Simulation summary

[G0W0 from r²SCAN + r²SCAN relaxation energies] rhombohedral LaAlO3, Au_La (remark: spin-orbit coupling matters here, and is left out; less sure for a partly filled d or f shell; r2SCAN misplaces the host's 4f levels; a lower state may be missing; the host's gap may be too narrow; not converged with the cell's size; not checked against measurements): E(0/−2) - E_VBM = 1.62 eV
[r²SCAN] monoclinic ZrO2, Ni_Zr, total magnetization (μB): 1 for q = -1, 2 for q = -2 (remark: this method missed its lab check): E(−1/−2) - E_VBM = 1.18 eV, E_CBM - E(−1/−2) = 2.97 eV